## AlLiO<sub>2</sub> in P4<sub>1</sub>2<sub>1</sub>2, neutral Al monovacancy (VAl), 32 atoms per supercell
PBE0@PBE results
theoretical widest gap near the Fermi level: 4.075 eV
theoretical gap between filled and empty levels: 1.908 eV
net spin moment of the cell: 3 μB
largest spin moment on one atom: 0.371 μB

## SnSi5C6 in P3m1, neutral H interstitial, 48-atom cell, from the pure elements
PET-OMat-S (machine-learned potential) results
formation energy: 1.1 eV

## Hg<sub>3</sub>S<sub>2</sub>Te in P3m1, neutral antisite Hg on the Te sublattice (HgTe), 24-atom supercell, elemental reference states
DFT-r2SCAN results
remark: doubtful: it includes the strain energy of another functional's geometry
formation energy: 1.4 eV

## (110)-oriented zinc-blende AlN surface, t<sub>film</sub> = 9.3 Å
RPBE results
theoretical band gap: 2.5 eV
experimental value: bulk AlN (zinc blende, F-43m): band gap 5.34 eV (indirect)

## TiIrO4 in Cmmm, (010) surface, 9.8 Å film
DFT-PBE results
work function: 5.9 eV

## LaSn<sub>4</sub> in Cmcm
MACE-MPA-0 (machine-learned potential) results
elastic Debye temperature: 181.6 K

## C<sub>2</sub>HfZr in Pmmn, neutral Zr monovacancy (VZr), 32 atoms per supercell
DFT-PBEsol results
density of states within about 0.4 eV of the Fermi level: 0.258 states/eV per atom

## MgCdSe2 in Pmn21, (110) surface, 7.6 Å film
PBEsol+D3(BJ) results
electron affinity: 4.5 eV

## C<sub>4</sub>Si<sub>3</sub>Sn in P-43m
PBE0 results
theoretical widest gap near the Fermi level: 3.211 eV
theoretical gap between filled and empty levels: 3.211 eV

## Ti, (001)-cut slab, thickness of about 12 Å, with substitution of the outermost Ti by Fe
DFT-PBEsol results
density of states within about 0.2 eV of the Fermi level: 1.772 states/eV per atom
spin polarisation near the Fermi level: -51.00 %
largest spin moment on one atom: 2.435 μB

## Al<sub>2</sub>CTe in R3m
PET-OMat-S (machine-learned potential) results
volume: 19 Å³ per atom

## CuNiCo4S8 in F-43m
DFT-PBEsol results
volume: 14 Å³ per atom